Calculated properties

low-density amorphous InGaZnO4 (5.24 g/cm³), O atom (bonded to 2 In and 2 Zn; 3.50 Å from the defect) at an O vacancy holding one H (charge +1; as H on metal; the missing O was bonded to 2 In, 1 Ga and 1 Zn; nearest metals Ga at 1.8 Å, Zn at 2.0 Å, In at 2.5 Å, In at 3.1 Å and In at 3.7 Å) by LAK on r2SCAN geometries (remark: such values missed their lab check; a learned potential made the glass; the sign means little, as η is near 1) -> ¹⁷O quadrupole coupling constant (C_Q) -1.13 MHz